compound & space group & case & measured & theory & remark & result \\
\hline
tetragonal MgNi$_{2}$Ga & P4/mmm & - & - & r²SCAN & - & ρ$_{calc}$ 6.978 g/cm3; mean nearest-neighbor separation 2.550 Å; unit-cell parameter a 3.949 Å; mean bond length between the Ni site and its 12 nearest neighbours 2.631 Å \\
hexagonal Te$_{2}$Se & P6$_{3}$mc & uniaxial [1-100] strain of +3%, laterally clamped & - & DSH & - & calculated lowest direct band-gap energy E$_{dir}$ 0.856 eV \\
Cu2O & Pn-3m & - & formation enthalpy -168.6 kJ/mol (cubic) & HSE06 & doubtful: it includes the strain energy of another functional's geometry & E$_{f}$ -0.49 eV per atom \\
rhombohedral HgIn$_{4}$As$_{4}$Te & R3m & - & - & r²SCAN+D3(BJ)-ATM & doubtful: it includes the strain energy of another functional's geometry & E$_{f}$ -0.32 eV per atom \\
hexagonal BeZn$_{2}$STe$_{2}$ & P6$_{3}$mc & -1.5% isotropic strain within the (11-20) plane & - & PBEsol & - & calculated bandgap 0.46 eV \\
rhombohedral CsAcTeSe & R3m & - & - & PBEsol & - & volume 40.8 Å³ per atom \\
rhombohedral K$_{5}$AuSb$_{2}$ & R-3m & - & - & r²SCAN & - & E$_{f}$ -0.60 eV per atom \\
rhombohedral Zn$_{3}$Cd & R-3m & - & - & HSE06 & doubtful & DOS within ~0.2 eV of E$_{F}$ 0.261 states/eV per atom; mean magnitude of the group velocity on the Fermi surface 12.43 10⁵ m/s \\
BaPdGa & P-6m2 & - & - & PBEsol & - & Debye temperature from elastic constants 128.6 K \\
monoclinic MgHgCd$_{2}$Te$_{4}$ & Cm & - & - & PBEsol & - & S-wave velocity of the polycrystalline material 1.482 km/s; Debye temperature from elastic constants 153.1 K \\
rhombohedral PbHfO$_{3}$ & R3m & -1.5% isotropic strain within the (0001) plane & - & r²SCAN & - & ΔE vs. the undeformed cell 6.479 meV/atom; mean in-plane stress (negative in compression) -4.696 GPa \\
trigonal Hf$_{2}$SnS$_{3}$Te$_{3}$ & P3m1 & - & - & LDA & - & DOS within ~0.2 eV of E$_{F}$ 0.340 states/eV per atom \\
tetragonal Yb$_{2}$ScInO & P4/mmm & - & - & r²SCAN+rVV10 & - & volume 19.9 Å³ per atom \\
tetragonal Sr$_{4}$ZnS$_{5}$ & I4/mmm & - & - & SevenNet-l3i5+D3(BJ) (machine-learned potential) & - & elastic constant C$_{44}$ 22.04 GPa; ν$_{H}$ 0.271; polycrystalline longitudinal sound velocity 4.946 km/s; S-wave velocity of the polycrystalline material 2.773 km/s; Debye temperature from elastic constants 313.7 K \\
tetragonal V$_{2}$PdCu & P4/mmm & lattice fixed to that of V$_{2}$NiCu & - & r²SCAN & - & DOS within ~0.2 eV of E$_{F}$ 0.893 states/eV per atom; mean magnitude of the group velocity on the Fermi surface 3.741 10⁵ m/s; Drude plasma energy ħω_p averaged over directions 5.838 eV; bare in-plane plasma frequency ω$_{p}$,ab 6.355 eV; c-axis Drude plasma frequency 4.633 eV; direction-averaged resistivity scaling figure of merit (ρ$_{0λ}$) 6.572 10⁻¹⁶ Ω m² \\
rhombohedral MoW$_{2}$N$_{3}$ & R32 & - & - & LDA & - & volume 9.9 Å³ per atom \\
tetragonal Hg$_{2}$AuCu & P4/mmm & - & - & LDA & doubtful: it includes the strain energy of another functional's geometry & mixing energy relative to Au$_{3}$Cu and Hg$_{3}$Cu in the Pm-3m structure -15.13 meV/atom \\
trigonal Sc$_{2}$HfIr$_{2}$ & P-3m1 & - & - & PET-MAD-S 1.6 (machine-learned potential) & - & volume 19.8 Å³ per atom \\
SnSi7 & Pmm2 & at 1 GPa & - & r²SCAN & - & volume 21.4 Å³ per atom \\
trigonal Se & - & uniaxially strained by +1% along [0001] & unstrained Se (trigonal, P3121): highest zone-centre phonon 237 cm⁻¹ (A1 mode, Raman scattering) & r²SCAN+D3(BJ) & without LO-TO splitting & highest-frequency Γ mode without LO–TO splitting 232 cm-1 \\
tetragonal NaLiHgSiSe$_{4}$ & I-4 & - & - & rMS-RPBEl & - & harmonic mean of the directional hole effective masses 1.346 m0 \\
hexagonal RhAl$_{6}$Ge$_{2}$ & P-62m & - & - & PET-OMAD-S (machine-learned potential) & - & bulk elastic modulus 88 GPa \\
tetragonal Ca$_{4}$BiSeSI & I-4m2 & - & - & r²SCAN & - & E$_{f}$ -1.79 eV per atom \\
tetragonal Al$_{2}$GeS & I-42d & - & - & r²SCAN & without LO-TO splitting & highest-frequency Γ mode without LO–TO splitting 400 cm-1 \\